1. Cd4MgSTe4 [R3m]: r2SCAN+SOC volume 32.8 Å³/atom